Simulation summary

compound; space group; case; functional; remark; distance from the Mg atom to its nearest neighbour, P (charge 0) [Å]
InAl3P4; P-43m; interstitial Mg, an ordered alloy; hybrid DFT (HSE06); the guest may have taken a host atom's site; 2.35